{"formula": "O vacancy with added N near the amorphous SiO2/amorphous InGaZnO4 interface (model 2)", "case": "distance from interface 2 into the amorphous SiO2: 1.8 Å", "xc": "DFT-HSE06", "remark": "one site in one model", "net spin moment (charge state -1) [μB]": 0.00, "length of the N atom's shortest bond, to Si (charge state -1) [Å]": 1.671, "intrinsic atomic orbital (IAO) charge of the N atom (charge state -1) [e]": -1.16}
{"formula": "interstitial C near the interface of SiO2 on the polar faces of 4H-SiC", "case": "2.4 Å into the 4H-SiC from interface 2, the C face, (000-1), of 4H-SiC against SiO2, bonded to 2 C at charge +2, bonded to 2 C + 2 Si at charge -2", "xc": "DFT-HSE06", "remark": "one site in one model", "net spin moment (charge state -1) [μB]": 1, "length of the C atom's shortest bond, to C (charge state -1) [Å]": 1.47, "intrinsic atomic orbital (IAO) charge of the C atom (charge state -1) [e]": -0.49, "largest Hirshfeld spin of one atom, on C (charge state -1) [μB]": 0.32}
{"formula": "isolated S atom on suspended monolayer h-BN with one N monovacancy", "case": "TS geometry for translocation, relaxed defect not the same on both sides, one termed the upper side", "xc": "rev-vdW-DF2 on r²SCAN+rVV10 geometries", "net spin moment [μB]": 1}
{"formula": "V_O + N near the interface of a-HfO2 on a-In2O3", "case": "distance from interface 1 into the amorphous In2O3: 1.3 Å", "xc": "DFT-HSE06", "remark": "one site in one model", "net spin moment (charge state +3) [μB]": 0.00, "length of the N atom's shortest bond, to O (charge state +3) [Å]": 1.407, "intrinsic atomic orbital (IAO) charge of the N atom (charge state +3) [e]": -0.12}